Computed values

Compound	Case	Functional	Remark	Result
interstitial O near the interface of amorphous SiO2 on amorphous InGaZnO4	4.7 Å into the amorphous InGaZnO4 from interface 1, bonded to 1 Ga + 1 In + 1 O at charge +2, bonded to 2 Ga + 2 In at charge -2, Fermi level at the VBM of amorphous InGaZnO4, against O2 molecules	r2SCAN	one site in one model; the defect moves or rebonds away from this site; not checked against measurements	formation energy (charge 0) 0.88 eV
N_O near the a-Al<sub>2</sub>O<sub>3</sub>/a-InGa<sub>3</sub>Zn<sub>2</sub>O<sub>8</sub> interface	1.8 Å into the amorphous Al2O3 from interface 1, at a site bonded to 2 Al + 1 Ga, Fermi level at the VBM of amorphous InGa3Zn2O8, against N2 molecules and O2 molecules	HSE06	one site in one model; includes a wider rearrangement of the stack; not converged with the cell's size; not checked against measurements	formation energy (charge +3) -0.11 eV
O interstitial in amorphous In-Ga-Zn-O (In:Ga:Zn = 1:1:2)	at a site where it rests at charge 0 as a peroxide ion, with O bonded to Zn at 1.97 Å, In at 2.17 Å, and O bonded to Zn at 2.06 Å, Zn at 2.06 Å, Zn at 2.41 Å, Fermi level at the conduction band minimum, against ½O2	HSE06	a learned potential made the glass; not checked against measurements, and a related check on crystals missed; a single hole may be bound too weakly; one site in one model	formation energy (charge -1) 0.54 eV
Si interstitial near the SiO<sub>2</sub>/Si<sub>3</sub>N<sub>4</sub> interface	2.4 Å into the amorphous Si3N4 from interface 1, bonded to 2 N + 1 O + 1 Si at charge +2, bonded to 2 N + 1 Si at charge -2, Fermi level at the VBM of amorphous Si3N4, against Si	HISS	one site in one model; includes a wider rearrangement of the stack; not checked against measurements	formation energy (charge +1) -0.30 eV
SiH3SiH2SiH2 adsorbed on Ni-terminated δ-Ni2Si(100) (axes b < a < c) precovered with 22.9 Ni per nm²	1.05 nm² cell	RPBE//rev-vdW-DF2	the same calculation in rev-vdW-DF2 missed its lab check on clean surfaces	formation energy (against SiH4(g) and H2(g)) -1.77 eV
O interstitial at SiO<sub>2</sub>/4H-SiC interfaces on the two polar faces	2.0 Å into the amorphous SiO2 from interface 2, the C face, (000-1), of 4H-SiC against SiO2, bonded to 1 O + 1 Si at charge 0, bonded to 2 Si at charge -2, Fermi level at the VBM of 4H-SiC, against O2 molecules	HISS	one site in one model; not checked against measurements	formation energy (charge 0) 1.39 eV
O atom in an interstitial position near the boundary between monoclinic HfO<sub>2</sub>(001) and amorphous SiO<sub>2</sub>	5.5 Å into a-SiO<sub>2</sub> from interface 1, 1 O neighbours at q = +2, 2 Si neighbours at q = -2, E<sub>F</sub> = E<sub>VBM</sub>(m-HfO<sub>2</sub>), vs. O<sub>2</sub> molecules	r2SCAN	one site in one model; its depth differs with its charge; not checked against measurements	formation energy (charge +1) 0.19 eV
SiH<sub>2</sub>I on TaSi<sub>2</sub>(10-12) with Si termination and an Cl precoverage of 9.2 per nm²	supercell area of 1.53 nm²	r²SCAN+rVV10//rev-vdW-DF2	the same calculation in rev-vdW-DF2 missed its lab check on clean surfaces; the surface itself rearranges; the layer rearranges into a higher form than its reference, and a lower one may exist; the layer has a lower arrangement that the search missed; may include a further rebuilding of the surface; the layer is metastable	formation energy (against SiH4(g), HI(g) and H2(g)) -0.21 eV; change in adsorption energy from the clean surface (positive if weaker) 1.66 eV